First-principles data

compound & space group & system & theory & remark & formation enthalpy [eV] \\
\hline
ordered MoSSe0.25Te0.75 & Pm, No. 6 & neutral tellurium vacancy (site 3 of 3), 24-site supercell, all Δμ = 0 relative to the elemental phases & PET-MAD-S 1.6+D3(BJ) (machine-learned potential) & - & 2.05 \\
orthorhombic PdSe2 & Pbca & neutral Se vacancy, 24-atom cell, Se-rich & r²SCAN & doubtful: it includes the strain energy of another functional's geometry & 1.35 \\
In2AlAs3 & P3m1, No. 156 & neutral arsenic vacancy (site 1 of 6), 48-site supercell, all Δμ = 0 relative to the elemental phases & r²SCAN & doubtful: it includes the strain energy of another functional's geometry & 3.85 \\
Pt & Fm-3m & neutral N interstitial, 27-atom cell, from the pure elements & r²SCAN & - & 2.35 \\
Cs2LiInBr6 & Fm-3m, No. 225 & neutral indium interstitial, 30-site supercell, all Δμ = 0 relative to the elemental phases & PBE & - & 0.94 \\
KSrNbPO6 & F-43m, No. 216 & neutral strontium vacancy, 40-site supercell, all Δμ = 0 relative to the elemental phases & r²SCAN & - & 2.46 \\
SrCa6Pb & P4/mmm, No. 123 & neutral lead interstitial, 32-site supercell, all Δμ = 0 relative to the elemental phases & PET-OMat-S (machine-learned potential) & - & -0.76 \\
SnSi4C3Ge2 & P3m1, No. 156 & neutral silicon antisite on the germanium site (3-fold site), 30-site supercell, all Δμ = 0 relative to the elemental phases & PBE & - & -0.27 \\
ordered Ta0.5Nb0.5Al3 & C2/m, No. 12 & neutral aluminum vacancy (next to 8 Al, 3 Nb and 1 Ta), 24-site supercell, all Δμ = 0 relative to the elemental phases & PBE & - & 2.65 \\
Pt3PdSi4 & Pm, No. 6 & neutral silicon vacancy (site 1 of 4), 32-site supercell, all Δμ = 0 relative to the elemental phases & WC & doubtful: it includes the strain energy of another functional's geometry & 1.16 \\
Hf3ZrO8 & P-42m & neutral Zr vacancy, 48-atom cell, from the pure elements & revPBE & doubtful: it includes the strain energy of another functional's geometry & 13.04 \\
Ge2Si & P3m1, No. 156 & neutral germanium antisite on the silicon site (site 1 of 2), 24-atom simulation cell, Ge-rich chemical potentials & LDA & doubtful: it includes the strain energy of another functional's geometry & 0.01 \\